Computed values

Compound	Space group	System	Functional	Remark	Result	observed
Ba2ZnSn	Imm2	-	HSE06	-	calculated bandgap energy 0.0 eV	-
monoclinic C3H3IN2O3	No. 11	-	HSE12+SOC	doubtful	electron effective mass m* 5.99 m0	-
monoclinic MgZn3Se4	No. 8	-	HSE06	-	heat of formation -1.0 eV/atom	-
rhombohedral ZnAlNSe	No. 160	-	r2SCAN	-	bulk modulus B 114 GPa	-
tetragonal KScSe2	No. 127	-	SevenNet-0 (machine-learned potential)	doubtful: the cell is unstable against strain in DFT	elastic tensor component C11 36.63 GPa; elastic tensor component C12 4.26 GPa; elastic tensor component C13 5.56 GPa; elastic tensor component C33 83.21 GPa; elastic tensor component C44 0.12 GPa	-
CsInMo2O8	P-3m1	-	MS2	-	calculated minimum vertical band gap 4.587 eV	-
tetragonal SiS2	I-42d	-	LDA	-	electron effective mass m* 0.53 m0	-
tetragonal Ir3Cu5	No. 99	-	r2SCAN	-	heat of formation 0.1 eV/atom	-
B1 YSe	-	uniaxially strained by +1.6% along [001]	HSE06	-	calculated bandgap energy 0.0 eV	unstrained YSe (Fm-3m): band gap = 0 eV (a metal, no gap)
hexagonal Mg4Pd2GaAl	No. 187	-	LDA+SOC	-	calculated bandgap energy 0.0 eV	-
trigonal Nb2Sn3S3Se7	No. 156	-	HSE06	-	D(E) averaged from about 0.4 eV below to about 0.4 eV above EF 0.227 states/eV per atom	-
tetragonal TiNb2Mn3	No. 123	-	r2SCAN	-	atomic volume 14 Å³ per atom	-
monoclinic SnSi6C3Ge4	No. 8	-	PBEsol	-	heat of formation 0.2 eV/atom	-
monoclinic Y2FeC2	No. 12	in the ferromagnetic phase	r2SCAN	-	magnetic moment per atom 0.2 μB per atom	-
V2PdLi	P4/mmm	-	PBEsol	without LO-TO splitting	highest Γ-point phonon frequency 502 cm-1	-
orthorhombic V5Pb	No. 65	-	HSE06	-	θD from elastic constants 406.4 K	-
orthorhombic NiCu3O6	No. 65	-	PBEsol	-	D(E) averaged from about 0.2 eV below to about 0.2 eV above EF 0.783 states/eV per atom; spin polarisation of the electronic states near the Fermi level -1.50 %; largest local magnetic moment (spin contribution) 0.543 Bohr magnetons	-
orthorhombic ZrCuAl	No. 74	-	HISS	-	calculated bandgap energy 0.0 eV	-
monoclinic WSTe	No. 8	-	rev-vdW-DF2	doubtful: it includes the strain energy of another functional's geometry	heat of formation -0.4 eV/atom	-
orthorhombic AgC2N3	No. 63	uniaxially strained by +1% along [001]	TPSSh	-	calculated minimum vertical band gap 4.111 eV	-
rhombohedral In5GaAlP7	No. 160	-	PBEsol	-	atomic volume 24 Å³ per atom	-
monoclinic Mn2CoS2O4	No. 8	uniaxially strained by -1.6% along [010]	HISS	doubtful: the k-mesh, or the interpolation on it, may be too coarse	magnetic moment per atom 0.7 μB per atom	-
tetragonal MnFe3Co3Pt	No. 99	ε_biax = -2% in the (001) plane	PBEsol	not the ground state	a 3.502 Å; unit cell dimension c 7.437 Å; mass per unit volume 10.82 g/cm³; nearest-neighbor distance averaged over all atoms 2.446 Å; smallest first-neighbour distance of manganese 2.478 Å; longest center-to-vertex distance in the Mn coordination polyhedron 2.728 Å	-
Y2WMoSi2C	Cm	+1% uniaxial strain along [001]	PET-OMAD-S (machine-learned potential)	-	atomic volume 17 Å³ per atom	-